Computed values

With r2SCAN + T-matrix and Boltzmann transport, we obtain for interstitial N in 4H-SiC (P63mc) (4H polytype, charge -1, no free-carrier scattering, 1e20 defects/cm³) (remark: this method missed its lab check on dopants that give free carriers; the defect's scattering is probably a little low) a mean phonon-defect scattering rate from the force-constant change alone (2 THz) of 0.48 ns⁻¹, a mean phonon-defect scattering rate from the force-constant change alone (3 THz) of 3.3 ns⁻¹, a mean phonon-defect scattering rate from the force-constant change alone (4 THz) of 20 ns⁻¹, a mean phonon-defect scattering rate from the force-constant change alone (6 THz) of 110 ns⁻¹, a mean phonon-defect scattering rate from the force-constant change alone (8 THz) of 78 ns⁻¹ and a mean phonon-defect scattering rate from the force-constant change alone (12 THz) of 89 ns⁻¹.

With HSE06 (partly with r2SCAN force constants) + T-matrix and Boltzmann transport, we obtain for As on In's site in ZnInGaO4 (R3m) (ordered model, charge +2, no free-carrier scattering, 1e20 defects/cm³) (remark: the same calculation in r2SCAN missed its lab check on dopants that give free carriers; the defect's scattering is probably a little low; the real, disordered material conducts heat much less well) a mean phonon-defect scattering rate from the force-constant change alone (0.5 THz) of 0.026 ns⁻¹, a mean phonon-defect scattering rate from the force-constant change alone (1 THz) of 0.40 ns⁻¹, a mean phonon-defect scattering rate from the force-constant change alone (1.5 THz) of 2.0 ns⁻¹ and a mean phonon-defect scattering rate from the force-constant change alone (2 THz) of 6.4 ns⁻¹.